K$_{2}$CdGe (No. 63)
functional: DFT (PBEsol)
V/N: 32.7 A^3/atom